DFT results

- VMnFe4 (P2/c): r²SCAN V-3d N(EF) per eV per V atom 0.85, Mn-3d N(EF) per eV per Mn atom 0.61, Fe-3d N(EF) per eV per Fe atom 0.44
- Sc6MnGa2 (P-62m): r²SCAN Sc-3d N(EF) per eV per Sc atom 0.69, Mn-3d N(EF) per eV per Mn atom 0.59, Ga-4s N(EF) per eV per Ga atom 0.013, Ga-4p N(EF) per eV per Ga atom 0.26
- PdPtBi2 (P-3m1): r²SCAN Pd-4d N(EF) per eV per Pd atom 0.38, Pt-5d N(EF) per eV per Pt atom 0.37, Bi-6s N(EF) per eV per Bi atom 0.055, Bi-6p N(EF) per eV per Bi atom 0.52
- AuCuGe (P4/nmm, no. 129): r²SCAN Cu-3d N(EF) per eV per Cu atom 0.11, Au-5d N(EF) per eV per Au atom 0.12, Ge-4s N(EF) per eV per Ge atom 0.075, Ge-4p N(EF) per eV per Ge atom 0.52
- ZnCu6Y2 (P-3m1, no. 164): r²SCAN Y-4d N(EF) per eV per Y atom 0.95, Cu-3d N(EF) per eV per Cu atom 0.10, Zn-3d N(EF) per eV per Zn atom 0.010
- Ir3Co3Mo2 (Pm, no. 6): r²SCAN Mo-4d N(EF) per eV per Mo atom 0.47, Co-3d N(EF) per eV per Co atom 0.55, Ir-5d N(EF) per eV per Ir atom 0.41
- Pd3RhSb2 (C2/m, no. 12): r²SCAN Rh-4d N(EF) per eV per Rh atom 1.02, Pd-4d N(EF) per eV per Pd atom 0.42, Sb-5s N(EF) per eV per Sb atom 0.054, Sb-5p N(EF) per eV per Sb atom 0.50
- GaCu2Mg2 (Immm, no. 71): r²SCAN Cu-3d N(EF) per eV per Cu atom 0.080, Ga-4s N(EF) per eV per Ga atom 0.057, Ga-4p N(EF) per eV per Ga atom 0.49
- Mo4InO6 (P4/mbm, no. 127): r²SCAN+U In-5s N(EF) per eV per In atom 0.067, In-5p N(EF) per eV per In atom 0.35, Mo-4d N(EF) per eV per Mo atom 0.20, O-2p N(EF) per eV per O atom 0.035
- Ca3In2Ga (P-3m1): r²SCAN Ca-3d N(EF) per eV per Ca atom 0.30, In-5s N(EF) per eV per In atom 0.042, In-5p N(EF) per eV per In atom 0.43, Ga-4s N(EF) per eV per Ga atom 0.036, Ga-4p N(EF) per eV per Ga atom 0.56
- Ga2HgMg3Gd3 (P-62m, no. 189): r²SCAN Gd-5d N(EF) per eV per Gd atom 0.57, Gd-4f N(EF) per eV per Gd atom 0.027, Hg-5d N(EF) per eV per Hg atom 0.008, Ga-4s N(EF) per eV per Ga atom 0.007, Ga-4p N(EF) per eV per Ga atom 0.38
- Rh9WV2 (R-3m, no. 166): r²SCAN V-3d N(EF) per eV per V atom 0.47, W-5d N(EF) per eV per W atom 0.25, Rh-4d N(EF) per eV per Rh atom 0.57
- ZnNa2F5 (Immm, no. 71): r²SCAN Zn-3d N(EF) per eV per Zn atom 0.52, F-2p N(EF) per eV per F atom 0.28
- AuSc2YC (P4/mmm, no. 123): r²SCAN Y-4d N(EF) per eV per Y atom 0.87, Sc-3d N(EF) per eV per Sc atom 0.54, Au-5d N(EF) per eV per Au atom 0.075, C-2p N(EF) per eV per C atom 0.048
- Zn3CuPd2 (P4/mmm, no. 123): r²SCAN Pd-4d N(EF) per eV per Pd atom 0.16, Cu-3d N(EF) per eV per Cu atom 0.076, Zn-3d N(EF) per eV per Zn atom 0.007
- Ir2Ru (P-3m1, no. 164): r²SCAN Ru-4d N(EF) per eV per Ru atom 1.02, Ir-5d N(EF) per eV per Ir atom 0.76
- GaZr4Si (P4/mcc, no. 124): r²SCAN Zr-4d N(EF) per eV per Zr atom 0.88, Ga-4s N(EF) per eV per Ga atom 0.016, Ga-4p N(EF) per eV per Ga atom 0.36, Si-3p N(EF) per eV per Si atom 0.19
- YLa2P3 (P-3m1, no. 164): r²SCAN+rVV10 La-5d N(EF) per eV per La atom 0.029, La-4f N(EF) per eV per La atom 0.011, Y-4d N(EF) per eV per Y atom 0.024, P-3p N(EF) per eV per P atom 0.047
- Ho2Ni3B6 (Cmmm): r²SCAN Ho-5d N(EF) per eV per Ho atom 0.42, Ni-3d N(EF) per eV per Ni atom 0.49, B-2p N(EF) per eV per B atom 0.17
- TaHfSi2As2 (P4mm, no. 99): r²SCAN Hf-5d N(EF) per eV per Hf atom 0.36, Ta-5d N(EF) per eV per Ta atom 0.36, Si-3p N(EF) per eV per Si atom 0.11, As-4s N(EF) per eV per As atom 0.017, As-4p N(EF) per eV per As atom 0.16
- Np2PaS6 (Immm, no. 71): r²SCAN Pa-6d N(EF) per eV per Pa atom 0.050, Pa-5f N(EF) per eV per Pa atom 0.33, Np-6d N(EF) per eV per Np atom 0.035, Np-5f N(EF) per eV per Np atom 1.68, S-3p N(EF) per eV per S atom 0.066
- V2RuIr (Amm2): r²SCAN V-3d N(EF) per eV per V atom 0.73, Ru-4d N(EF) per eV per Ru atom 0.38, Ir-5d N(EF) per eV per Ir atom 0.20
- Ir6RuFe2 (P-1, no. 2): r²SCAN Fe-3d N(EF) per eV per Fe atom 0.72, Ru-4d N(EF) per eV per Ru atom 1.02, Ir-5d N(EF) per eV per Ir atom 0.93
- AlPt2ScCa (I-4m2, no. 119): r²SCAN Ca-3d N(EF) per eV per Ca atom 0.33, Sc-3d N(EF) per eV per Sc atom 0.59, Pt-5d N(EF) per eV per Pt atom 0.16, Al-3p N(EF) per eV per Al atom 0.53
- Bi3La6As2Te (C2/m, no. 12): r²SCAN+rVV10 Te-5s N(EF) per eV per Te atom 0.002, Te-5p N(EF) per eV per Te atom 0.041
- Zr5Co4Zn (P4/mmm): r²SCAN Zr-4d N(EF) per eV per Zr atom 0.58, Co-3d N(EF) per eV per Co atom 0.17, Zn-3d N(EF) per eV per Zn atom 0.010
- Heusler InPd2Er: r²SCAN Er-5d N(EF) per eV per Er atom 0.57, Pd-4d N(EF) per eV per Pd atom 0.22, In-5s N(EF) per eV per In atom 0.047, In-5p N(EF) per eV per In atom 0.57
- ordered Sr3In0.5Ga0.5 (I4/mmm, no. 139): r²SCAN Sr-4d N(EF) per eV per Sr atom 0.57, In-5s N(EF) per eV per In atom 0.041, In-5p N(EF) per eV per In atom 0.58, Ga-4s N(EF) per eV per Ga atom 0.038, Ga-4p N(EF) per eV per Ga atom 0.69
- Zn5AuY6 (Cmmm, no. 65): r²SCAN Y-4d N(EF) per eV per Y atom 1.09, Au-5d N(EF) per eV per Au atom 0.084, Zn-3d N(EF) per eV per Zn atom 0.017
- Cu6BiO8 (Fm-3m, no. 225): r²SCAN+U Bi-6s N(EF) per eV per Bi atom 0.16, Bi-6p N(EF) per eV per Bi atom 0.001, Cu-3d N(EF) per eV per Cu atom 0.006, O-2p N(EF) per eV per O atom 0.061
- CaFe6Ge6 (P6/mmm): r²SCAN Ca-3d N(EF) per eV per Ca atom 0.17, Fe-3d N(EF) per eV per Fe atom 0.38, Ge-4s N(EF) per eV per Ge atom 0.023, Ge-4p N(EF) per eV per Ge atom 0.11
- FeMn3N (Cmmm, no. 65): r²SCAN Mn-3d N(EF) per eV per Mn atom 0.42, Fe-3d N(EF) per eV per Fe atom 0.67, N-2p N(EF) per eV per N atom 0.19